Task: estimate the HSE result for a Fe_Si center in β-Si3N4 (total magnetic moment 4 μB for q = 0 and 5 μB for q = -1) (remark: the spin is unsure; may be a broken-symmetry spin state; from an extrapolated curve; such barriers missed their lab check, and real ones can be far lower).
Answer: classical hole-capture energy barrier from the crossing of the configuration-coordinate curves, initial charge -1 0.01 eV and non-radiative hole-capture barrier by Marcus theory, starting from charge state -1 0.00 eV

Task: estimate the r²SCAN result for a Re_Hf center in monoclinic HfO2 (space group P21/c, monoclinic) (total magnetic moment 1 μB for q = -4 and 0 μB for q = -5) (remark: an unsure charge correction; such barriers missed their lab check, and real ones can be far lower).
Answer: height of the crossing point above the initial-state minimum in the configuration coordinate diagram, electron capture at q = -4 0.05 eV and Marcus activation energy for electron capture by the defect in charge state -4 0.05 eV

Q: What does HISS give for a Pt_i center in hexagonal GaN (total magnetic moment 0 μB for q = +4 and 1 μB for q = +3) (remark: one charge is never the lowest (negative U); the carrier changes its orbital on the way; from an extrapolated curve; such barriers missed their lab check, and real ones can be far lower)?
A: The height of the crossing point above the initial-state minimum in the configuration coordinate diagram, electron capture at q = +4 is 1.78 eV.

Q: What does DD-r2SCAN give for an Os_i center in c-Si (total magnetic moment 1 μB for q = +1 and 2 μB for q = 0) (remark: from an extrapolated curve; such barriers missed their lab check, and real ones can be far lower)?
A: The classical hole-capture energy barrier from the crossing of the configuration-coordinate curves, initial charge 0 is 0.92 eV.

Task: estimate the HSE result for a C_O center in α-quartz SiO2 (space group P3221, trigonal) (spin state with total moment 1 μB for defect charge +1 and 2 μB for defect charge 0, metastable form of the defect at charge 0) (remark: one charge is never the lowest (negative U); one vibration describes it poorly; from an extrapolated curve; such barriers missed their lab check, and real ones can be far lower).
Answer: height of the crossing point above the initial-state minimum in the configuration coordinate diagram, electron capture at q = +1 0.00 eV, Marcus activation energy for electron capture by the defect in charge state +1 0.01 eV and non-radiative hole-capture barrier by Marcus theory, starting from charge state 0 0.51 eV

Task: estimate the HISS result for a S_O center in InGaZnO4 (space group P2/m, monoclinic) (cation-ordered model, O sublattice site surrounded by 2 Ga + 2 Zn at 2.03 Å on average, spin moment 0 μB at charge +2 and 1 μB at charge +1, higher-energy local minimum at charge +2) (remark: one charge is never the lowest (negative U); a lower electronic state was found; one vibration describes it poorly; such barriers missed their lab check, and real ones can be far lower).
Answer: classical hole-capture energy barrier from the crossing of the configuration-coordinate curves, initial charge +1 0.35 eV

Task: estimate the DD-r2SCAN result for Te on O's site in beta-Ga2O3 (space group C2/m) (on the O site with 3 Ga neighbours at a mean 1.91 Å, net spin 1 μB at charge +1 and 0 μB at charge 0) (remark: one charge is never the lowest (negative U); the host also self-traps holes; from an extrapolated curve; such barriers missed their lab check, and real ones can be far lower).
Answer: classical hole-capture energy barrier from the crossing of the configuration-coordinate curves, initial charge 0 1.00 eV

Task: estimate the r²SCAN result for Cd on Si's site in 4H-SiC (space group P63mc) (on the hexagonal site of Si, net spin 2 μB at charge 0 and 1 μB at charge -1) (remark: from an extrapolated curve; such barriers missed their lab check, and real ones can be far lower).
Answer: classical hole-capture energy barrier from the crossing of the configuration-coordinate curves, initial charge -1 0.24 eV